First-principles data

manganic oxide (Mn₂O₃) (R3̄), double counting: following, kelvin: 600 by PBEsol+DMFT at 600 K, paramagnetic -> maximum persistent local moment μ_loc (one Cartesian component, paramagnetic DMFT) 4.8 μB, maximum root-mean-square z component of the instantaneous local moment in DMFT 4.81 μB